{"formula": "methylated amorphous SiO2 (a model of SiOCH), with 2.8 Si-CH3 and 1.4 OH per nm²", "case": "reaction Ru(chd)(CO)3 → Ru(chd)(CO)2* + CO (Ru(chd)(CO)3 = tricarbonyl(1,3-cyclohexadiene)ruthenium) at a full inhibitor layer of (dimethylamino)trimethylsilane (bound by SiMe3(NMe2) + H* → SiC3H9* + C2H7N; 0.7 per nm²), 1.45 nm² cell, gas at 10 Pa", "xc": "transition-state theory on ωB97M-V//r2SCAN+rVV10", "remark": "not checked against measurements; one patch of a glass that a learned potential made; the slab may have a lower form; with estimated vibrations", "E_a(from adsorbed state, 250 °C) in the Arrhenius rate law [eV]": 1.45, "log10 of the surface reaction rate constant relative to the adsorbed state, k in s⁻¹, T = 250 °C": -1.2, "log10 of the reaction probability per impingement at T = 250 °C": -13.7}